Simulation summary

* monoclinic MnAlB in No. 12, neutral H at an interstitial site (H_{i}), 36-atom host supercell, chemical potentials taken from the elemental phases: r²SCAN+rVV10 E_form 0.54 eV
* Y3PdAl5 in P-62m: SOGGA (remark: doubtful: it includes the strain energy of another functional's geometry) formation energy from the elements -0.66 eV per atom
* rhombohedral YCuF6 in No. 148, Cd replacing Cu (Cd_{Cu}), sublattice concentration 1/4: PET-OMat-S (machine-learned potential) substitution energy E_sub -0.43 eV
* tetragonal Rh5Al in No. 123, (110) face, 7.7 Å thin film: MS-PBEl (remark: doubtful: it includes the strain energy of another functional's geometry) surface energy 2.43 J m-2
* orthorhombic Ta5Mo3 in No. 25: DFT (PBEsol) density of electronic states g(E) within roughly 0.4 eV on either side of the Fermi level 0.865 states/eV per atom
* monoclinic Hf2Ti3MoSi4 in No. 6: mBEEF density of electronic states g(E) within roughly 0.4 eV on either side of the Fermi level 0.491 states/eV per atom, alloy formation enthalpy from the P4/m parent compounds Hf5MoSi4 and Ti5MoSi4 32.32 meV per atom
* monoclinic Ga3Al5As8 in No. 6: HSE06 hybrid DFT theoretical widest band gap in the vicinity of the Fermi level 2.064 eV, theoretical gap between the highest occupied and lowest unoccupied levels 2.064 eV
* cubic AlF3 in No. 221, neutral Al self-interstitial (Al_{i}), 64-atom supercell: r2SCAN meta-GGA largest host-atom relaxation distance 0.070 angstrom
* orthorhombic HfWMo2Si8 in No. 65, neutral vacant Si site (Va_{Si}) (next to 1 Hf, 4 Mo and 5 Si), 24-atom supercell: r2SCAN meta-GGA density of electronic states g(E) within roughly 0.4 eV on either side of the Fermi level 0.369 states/eV per atom
* cubic Sr4Po3S in No. 221: r2SCAN meta-GGA volume per atom 37.4 A^3/atom
* orthorhombic La3Al2Sn2 in No. 71, (010) face, 6.8 Å thin film: HSE06 hybrid DFT theoretical band gap 0.00 eV
* LuAgTe2 in P-3m1: r2SCAN meta-GGA volume per atom 28.0 A^3/atom